Calculated properties

Q: What does r2SCAN give for a Ga atom (bonded to 4 O at 1.77 to 1.88 Å) in a-InGaZnO (In:Ga:Zn = 1:3:6) (pristine structure from quench run 6) (remark: such values missed their lab check; a learned potential made the glass; the sign means little, as η is near 1)?
A: The quadrupole interaction constant C_Q of the ⁷¹Ga nucleus is -16.2 MHz and the electric-field-gradient (EFG) asymmetry η is 0.91.

Task: estimate the r2SCAN result for a Ga atom (bonded to 4 O; 3.36 Å from the defect) at an O vacancy (charge +2; the missing O was bonded to 3 Ga; nearest metals Ga at 2.0 Å, Ga at 2.0 Å, Ga at 2.3 Å, Ga at 2.8 Å and Ga at 3.0 Å) in amorphous oxide of In and Ga in the atomic ratio 1:5 (remark: such values missed their lab check; a learned potential made the glass).
Answer: quadrupole interaction constant C_Q of the ⁷¹Ga nucleus -15.5 MHz and electric-field-gradient (EFG) asymmetry η 0.29